MgYPt2, (110) film, about 7 Å thick | optB86b-vdW (remark: doubtful) | density of states N(E) averaged over approximately EF ± 0.2 eV 0.300 states/eV per atom
cubic perovskite SrFeO₃, substitutional iridium impurity at the strontium site, substituted fraction x = 1/8 | PBEsol+DMFT | largest long-lived d-shell local moment in the paramagnetic state 4.380 μ_B | highest instantaneous on-site magnetic moment of the d electrons 4.450 μ_B
Cs2TaCl6 [P-3m1] | DFT (PBEsol) | enthalpy of formation -1.70 eV per atom; vs experiment: Cs2TaCl6 (Fm-3m): formation enthalpy = -1711 kJ/mol (single crystal, 298 K)
hexagonal AlGaO₃ [P6₁, hexagonal] | DFT (PBEsol) | median of the energy distribution of optical transitions 10.55 eV